First-principles data

MnCo5Ga4 in R-3m, (11-20) surface, slab: large by RPBE => adsorption energy of H by RPBE -0.64 eV, adsorption energy of N by RPBE -0.48 eV, adsorption energy of H less that of N by RPBE -0.16 eV